With SevenNet-0 (machine-learned potential), we obtain for Hg3LaMg3Pd6Sr2 [F222] a mean atomic volume of 22 Å³/atom.